{"compound": "amorphous In-Ga-Zn oxide (In:Ga:Zn = 2:1:2)", "system": "Zn atom (bonded to 4 O at 1.94 to 2.01 Å), defect-free, quenched sample 6", "method": "r²SCAN with semicore states", "remark": "such values missed their lab check; a learned potential made the glass", "⁶⁷Zn quadrupolar coupling constant C_Q [MHz]": 11.8}